Within DFT-PBEsol, a neutral Cu interstitial in NaSbTe2 (R-3m) (28-atom cell) (remark: doubtful) is found to have a net spin magnetisation per cell of 0.003 Bohr magnetons and a maximum local spin moment of 0.000 Bohr magnetons.

Mg1 Se2 Sr1(110) (P4/mmm) (11.8 Å slab) was studied in PET-OMAD-S (machine-learned potential), where its surface energy per unit area equals 0.23 J m-2.